compound & case & theory & remark & result \\
\hline
bare Si(100) slab with p(2×2) dimer buckling & Cl atom (bonded to Si of the surface; one of 2 alike) of reacted MoOCl4 (split into Cl2MoO (on Si) and 2 × Cl (on Si)), coverage 0.85 per nm² & r²SCAN ΔSCF on r²SCAN+rVV10 geometries & its lab check passed, but had no case like this; other products may be lower & Cl 2p3/2 core-level binding energy (CLBE, from the surface's pre-adsorption vacuum level, aligned to one measured peak) 204.03 eV \\
clean (0001) surface of ruthenium & Cl atom (bonded to 3 Ru of the surface) of the adsorbed product of the step TiCl4 → TiCl3* + Cl*, coverage 0.99 per nm² & PBEsol ΔSCF on r²SCAN+rVV10 geometries & its lab check passed, but had no case like this; the product may have lower forms & Cl 2p3/2 binding energy (referenced to the Fermi level, calibrated to one measured line) 199.04 eV \\
dehydrated a-SiO2 (strained, exposed Si sites, 1.4 free OH nm⁻²) & Cl atom (in Cl5Ta; bonded to Ta; Cl-Ta 2.26 Å) of reacted TaCl5 (inserted into a surface Si-O bond), coverage 0.69 per nm² & r²SCAN ΔSCF on r²SCAN+rVV10 geometries & its lab check passed, but had no case like this; one small patch, and a learned potential made the glass; the surface is metastable, as it has a lower form; other products may be lower & Cl 2p3/2 core-level binding energy (CLBE, from the surface's pre-adsorption vacuum level, aligned to one measured peak) 205.29 eV \\
clean (111) surface of copper & Cl atom (bonded to P; one of 3 alike) of intact adsorbed PCl3, coverage 1.14 per nm² & r²SCAN ΔSCF on r²SCAN+rVV10 geometries & its lab check passed, but had no case like this; at best metastable, as a reacted form is lower & Cl 2p3/2 binding energy (referenced to the Fermi level, calibrated to one measured line) 199.31 eV \\
clean (110) surface of molybdenum & Cl atom (in ClMoO; bonded to Mo, and to Mo of the surface) of reacted MoOCl4 (split into ClMoO (on Mo) and 3 × Cl (on Mo)), coverage 0.89 per nm² & PBEsol ΔSCF on r²SCAN+rVV10 geometries & its lab check passed, but had no case like this; other products may be lower & Cl 2p3/2 binding energy (referenced to the Fermi level, calibrated to one measured line) 198.93 eV \\
clean (111) surface of iridium & Cl atom (in BCl2; bonded to B) of reacted BCl3 (split into BCl2 (on Ir) and Cl (on Ir)), coverage 0.98 per nm² & RPBE ΔSCF on r²SCAN+rVV10 geometries & its lab check passed, but had no case like this; other products may be lower & Cl 2p3/2 binding energy (referenced to the Fermi level, calibrated to one measured line) 199.21 eV \\
gaseous chlorodimethylaluminium dimer ([AlMe2Cl]2) & Cl atom (bonded to 2 Al; one of 2 alike), isolated molecule & RPBE ΔSCF on r²SCAN+rVV10 geometries & its lab check passed, but lacked some of these elements & Cl 2p3/2 BE (vs. E_vac, one-point calibration to experiment) 205.96 eV; ΔBE(Cl 2p3/2) vs. Cl bonded to H in HCl(g) -1.43 eV \\
hydroxylated (-111) face of monoclinic-phase HfO2 bearing 2.3 terminal and 2.3 bridging OH groups per square nanometer & Cl atom (in Cl3Ti; bonded to Ti) of the adsorbed product of the step O-H* + TiCl4 → O-TiCl3* + HCl, coverage 0.76 per nm² & r²SCAN ΔSCF on r²SCAN+rVV10 geometries & its lab check passed, but had no case like this; the product may have lower forms & Cl 2p3/2 core-level binding energy (CLBE, from the surface's pre-adsorption vacuum level, aligned to one measured peak) 203.20 eV \\
bare RuAl(110) & Cl atom (bonded to Mo, and to Ru of the surface) of intact adsorbed MoOCl4, coverage 1.00 per nm² & r²SCAN ΔSCF on r²SCAN+rVV10 geometries & its lab check passed, but had no case like this; at best metastable, as a reacted form is lower & Cl 2p3/2 binding energy (referenced to the Fermi level, calibrated to one measured line) 198.25 eV \\
hydroxylated α-Al2O3(0001) (15.3 bridging OH/nm²) & Cl atom (bonded to B; accepting 2 H bonds from O; one of 3 alike) of intact adsorbed BCl3, coverage 0.73 per nm² & PBEsol ΔSCF on r²SCAN+rVV10 geometries & its lab check passed, but had no case like this; a bond of the surface opens & Cl 2p3/2 core-level binding energy (CLBE, from the surface's pre-adsorption vacuum level, aligned to one measured peak) 203.59 eV \\
bare Cu2O(111) surface & Cl atom (in Cl3Hf; bonded to Hf) of the adsorbed product of the step HfCl4 → HfCl3* + Cl*, coverage 0.81 per nm² & r²SCAN ΔSCF on r²SCAN+rVV10 geometries & its lab check passed, but had no case like this; another termination may be more stable; the surface is metastable, as it has a lower form; the product may have lower forms; less sure, as electrons probably drifted into a level that the hole pulls down & Cl 2p3/2 core-level binding energy (CLBE, from the surface's pre-adsorption vacuum level, aligned to one measured peak) 203.47 eV \\
bare CoSi2(111), ending in a Si-Co-Si trilayer & Cl atom (bonded to Si and Co of the surface) of reacted SiH2Cl2 (split into ClH2Si (on Co and Si) and Cl (on Co and Si)), coverage 0.91 per nm² & PBEsol ΔSCF on r²SCAN+rVV10 geometries & its lab check passed, but had no case like this; other products may be lower & Cl 2p3/2 binding energy (referenced to the Fermi level, calibrated to one measured line) 198.86 eV \\